Calculated properties

When SrCaAuSb (P4/nmm) (temperature: 300, bands: hse06, carriers: holes, doping: 19) is calculated with r2SCAN's bands fitted to HSE06's (with spin-orbit coupling), the band gap of the bands used, in HSE06 with spin-orbit coupling is 0.60 eV.
When a (010)-oriented CdSbO2Br surface (Cmcm) is calculated with DFT-r2SCAN, the ionization energy is 6.37 eV.
We ran DFT-r2SCAN on SmY2Ta3O12 (C2/c) and found that its density is 7.87 g/cm³ and its energy above competing phases is 6 meV/atom.
When NaSbTeO6 (P321) is calculated with r2SCAN+rVV10, the bulk modulus is 120 GPa.
When a (0001)-oriented La2AlI3 surface (P-3m1) is calculated with DFT-PBEsol, the work function is 3.83 eV.
We ran DD-RSH-CAM with spin-orbit coupling on ZnAl2GeN4 (P-42m) and found that its calculated excess of the least direct gap over the band gap by DD-RSH-CAM is 0.00 eV.
When rock salt CrTe is calculated with DFT-PBEsol, the phonon-limited resistivity at 300 K along the best direction is 18.08 μΩ cm, the mean spin polarisation of a current that phonons alone scatter is 28 %, the size of the mean spin polarisation of a current that phonons alone scatter is 28 % and the largest spin polarisation along any direction of a current that phonons alone scatter is 28 %.
We ran r2SCAN+rVV10 on Hg4ZnAs2I4 (I-4) and found that its bulk modulus is 28 GPa.